[r2SCAN] ZrMg₄S₅ (P6₃/mmc): formation energy = -1.68 eV per atom
[HSE06+D3] BeTe (Pnma): formation energy = -0.36 eV per atom
[r2SCAN+rVV10] WMg₃O₆ (I4/mmm): formation energy = -2.63 eV per atom
[r2SCAN] Hg₂Ti₂N (P3̄m1): formation energy = -0.90 eV per atom
[r2SCAN] GeOsSe (Pmn2₁): formation energy = -0.17 eV per atom
[r2SCAN] MnCo₂N₃ (Cc): formation energy = -0.10 eV per atom
[r2SCAN] TaO(PO4) (P4/n): formation energy = -2.79 eV per atom
[r2SCAN] α-CrPO₄: formation energy = -2.43 eV per atom
[r2SCAN] AlZrCN (P3m1): formation energy = -1.06 eV per atom
[r2SCAN+rVV10] CdCaTe₂ (Pna2₁): formation energy = -1.12 eV per atom
[r2SCAN+rVV10] Pb₂Ba₃O₃ (P4/nmm): formation energy = -2.10 eV per atom
[r2SCAN] Ti₂CuN₃ (R3̄m): formation energy = -1.25 eV per atom
[r2SCAN+rVV10] K2BeTiO4 (Pca21): formation energy = -2.74 eV per atom
[PBEsol] A15 SnMo₃: formation energy = 0.02 eV per atom
[r2SCAN] Os₅Ti₃Ge₂ (P4/mbm), no spin: formation energy = -0.16 eV per atom
[r2SCAN] LiLa4Zn3 (I4/mmm): formation energy = -0.24 eV per atom
[r2SCAN] W₁₄Ta₁₂CsSb₄ (P4/mmm): formation energy = -0.13 eV per atom
[r2SCAN] SnIr₁₈Ti₁₇ (P4/mmm): formation energy = -0.91 eV per atom
[r2SCAN+rVV10] WCs₂O₄ (Cmcm): formation energy = -2.32 eV per atom
[r2SCAN] Bi2Mo3O12 (Pba2): formation energy = -1.90 eV per atom
[r2SCAN+rVV10] Ga₁₅CaSb₁₅Te (R3m): formation energy = -0.23 eV per atom
[r2SCAN] SnB₄O₇ (Cc): formation energy = -2.34 eV per atom
[r2SCAN] Pt₂NiY (P6₃/mmc): formation energy = -0.77 eV per atom
[r2SCAN] Ir (P3̄m1): formation energy = 0.01 eV per atom